Calculated properties

According to r²SCAN, ordered Hf0.5Ti0.5Mo [No. 10] (at 3 GPa) has an average volume per atom of 16.7 A^3/atom. At the GGA-PBEsol level, LiVBr4 [I41md] shows a heat of formation of -1.17 eV atom⁻¹. At the r²SCAN level, delafossite RhCuO2 shows an electron effective mass of 0.55 m_0. At the LDA level, a 2D form of HgGeTe2 (remark: doubtful) shows a workfunction of 5.20 eV.